First-principles data

Task: estimate the r2SCAN result for Fe4Ir [I4/m].
Answer: total magnetic moment per atom 2.40 μ_B/atom